DFT results

| Crystal | Space group | System | Functional | Remark | Result | experimental value |
|---|---|---|---|---|---|---|
| FeB$_{3}$O$_{6}$ | P6$_{3}$/mmc, hexagonal | reaction: cathode_Li | the RPA on a reaction (on r2SCAN's orbitals, with some energies from r2SCAN+U) | from its rivals | mean discharge potential against lithium with a lower cut-off of 1.5 V from the random-phase approximation (RPA) 2.59 V | - |
| MgAu | I4$_{1}$/amd, tetragonal | - | a learned potential, quasi-harmonic to first order, on a structure that the potential relaxed and DFT didn't | - | orientationally averaged coefficient of linear thermal expansion α at 300 K from a machine-learned interatomic potential 19.8 10⁻⁶/K; thermodynamic Grüneisen parameter at 300 K computed with a machine-learned interatomic potential 2.49; (∂P/∂T)_V at 300 K from a machine-learned interatomic potential 5.67 MPa/K; linear thermal expansion coefficient along the a axis at 300 K from a machine-learning potential 12.6 10⁻⁶/K; coefficient of thermal expansion in the b direction at 300 K calculated with a machine learning interatomic potential 12.6 10⁻⁶/K; thermal expansion coefficient along the c axis at 300 K from a machine-learned potential 34.0 10⁻⁶/K | - |
| MgNi$_{2}$Pd$_{9}$Te$_{2}$ | P4mm, tetragonal | - | r2SCAN | - | cell volume per atom 16.0 Å3/atom | - |
| CrRuO4 | No. 65 | - | r2SCANh | - | density ρ 5.97 g/cm3; decomposition energy (negative if stable) 13 meV per atom | - |
| Zr2MoReN4 | Pmn21 | - | r2SCAN | - | bulk modulus 292 GPa | - |
| ordered NiSe$_{0.5}$S$_{0.5}$ | R3m, rhombohedral | - | r2SCAN+rVV10 | - | E$_{form}$ -0.41 eV/atom | - |
| Zn3InSi | P3 | - | r2SCAN | - | cell volume per atom 18.4 Å3/atom | - |
| Zn$_{3}$CoTe$_{4}$ | P$\bar{4}$m2, tetragonal | - | r2SCAN+rVV10 | - | net magnetization 0.00 Bohr magnetons per atom | - |
| ordered Mg$_{0.25}$Zn$_{0.75}$Se | I$\bar{4}$2m, tetragonal | - | r2SCAN | - | net magnetization 0.00 Bohr magnetons per atom | - |
| CrRhS$_{3}$ | R$\bar{3}$, rhombohedral | - | r2SCAN+rVV10 | - | net magnetization 0.00 Bohr magnetons per atom | - |
| luzonite-type Ga$_{0.75}$Al$_{0.25}$As | - | - | r2SCAN | - | shear modulus μ 47 GPa; Young's modulus 116 GPa | - |
| MnOsIrSn | F$\bar{4}$3m, cubic | - | r2SCAN | - | cell volume per atom 15.3 Å3/atom | - |
| Be$_{2}$(BO$_{3}$)(NO$_{3}$) | P2$_{1}$, monoclinic | - | r2SCAN | - | E$_{form}$ -1.95 eV/atom | - |
| tungsten dinitride | P6$_{3}$/mmc, hexagonal | - | r2SCAN | - | E$_{form}$ 0.29 eV/atom | - |
| Fe$_{7}$As$_{16}$ | C2/m, monoclinic | - | r2SCAN | - | cell volume per atom 15.8 Å3/atom | - |
| Ti$_{2}$Ni$_{3}$As$_{4}$ | Pm, monoclinic | - | r2SCAN+rVV10 | the magnetic order is undecided | net magnetization 0.02 Bohr magnetons per atom | - |
| Li2NiRh5B2 | P4/mbm | - | r2SCAN | - | E$_{form}$ -0.32 eV/atom | - |
| La$_{2}$CuTiO$_{6}$ | C2/c, monoclinic | - | HSE06 | - | highest magnetic moment on any atom 0.69 Bohr magnetons; μ_0M_s 0.00 T; energetic preference for ferromagnetism over the lowest-lying alternative ordering -126 meV per magnetic atom | - |
| NiZnP$_{2}$ | P$\bar{3}$m1, trigonal | (11$\bar{2}$1) surface plane, NM calculation | r2SCAN | - | WF 4.63 eV | - |
| chromia | P6$_{3}$22, hexagonal | - | r2SCAN+U | - | highest magnetic moment on any atom 2.43 Bohr magnetons; μ_0M_s 0.00 T; energetic preference for ferromagnetism over the lowest-lying alternative ordering -88 meV per magnetic atom | Cr2O3 (corundum, R-3c): ordered moment = 2.8 μB (for Cr, neutron diffraction) |
| WCu | P$\bar{3}$, trigonal | - | r2SCAN | - | E$_{form}$ 0.06 eV/atom | - |
| Sc$_{2}$Ir$_{2}$B | I4/mmm, tetragonal | - | r2SCAN | - | density ρ 10.65 g/cm3; decomposition energy (negative if stable) 228 meV per atom; cohesion energy 6.50 eV/atom; DOS at E$_{F}$ 0.38 per eV per atom | - |
| LaBiSbO$_{6}$ | P2$_{1}$/c, monoclinic | - | r2SCAN+rVV10 | - | density ρ 7.52 g/cm3; decomposition energy (negative if stable) 13 meV per atom | - |
| Cs$_{2}$Cd$_{3}$S$_{6}$ | C2/c, monoclinic | start: HSE06 | derived from G0W0 from HSE06 | - | E$_{g}$(G0W0) − E$_{g}$(HSE06) 0.79 eV | - |
| ZnHfN$_{2}$ | Pca2$_{1}$, orthorhombic | - | r2SCAN | - | density ρ 7.78 g/cm3; cohesion energy 5.51 eV/atom | - |
| vanadium ferrite | Imma, orthorhombic | - | r2SCAN+U | - | cell volume per atom 10.8 Å3/atom | - |
| Cu$_{2}$RuO$_{4}$ | P2/m, monoclinic | - | r2SCAN | - | E$_{form}$ -0.91 eV/atom | - |
| MgZn$_{2}$GaN$_{3}$ | R3m, rhombohedral | - | HSE06 | - | computed minimum vertical gap between the valence and conduction bands 1.33 eV | - |
| Ti2GeWN6 | P-1 | - | r2SCAN | the magnetic order is undecided | highest magnetic moment on any atom 0.44 Bohr magnetons; μ_0M_s 0.02 T; modulus of the electron spin polarization P(E$_{F}$) 9 %; energetic preference for ferromagnetism over the lowest-lying alternative ordering 3 meV per magnetic atom | - |
| NiTiGeO$_{5}$ | Cc, monoclinic | - | r2SCAN+U | - | net magnetization 0.00 Bohr magnetons per atom | - |
| HgMnS$_{2}$ | Pna2$_{1}$, orthorhombic | - | HSE06 | - | computed minimum vertical gap between the valence and conduction bands 2.07 eV | - |
| Er$_{2}$LuC$_{2}$ | Fddd, orthorhombic | - | r2SCAN | 4f levels left out | computed bandgap 0.00 eV | - |